Formula & Symmetry & System & Functional & Remark & Phonon thermal conductivity at 300 K with the defect's mass mismatch but unchanged force constants [W m⁻¹ K⁻¹] & Lattice thermal conductivity κ$_{L}$ at 300 K including only the force-constant perturbation of the defect [W m⁻¹ K⁻¹] \\
\hline
4H-CSi & P6$_{3}$mc, hexagonal & substitutional chlorine impurity at the carbon site (Cl$_{\mathrm{C}}$), 4H polytype, C(h) site, neutral charge state, 1 unpaired electron, defect concentration 1×10²⁰ cm⁻³, directionally averaged & HSE06 (partly with r2SCAN force constants) + T-matrix and Boltzmann transport & the same calculation in r2SCAN missed its lab check; leaves out scattering by the defect's spin or reorientation; from a small supercell, whose images affect the defect strongly & 350 & 260 \\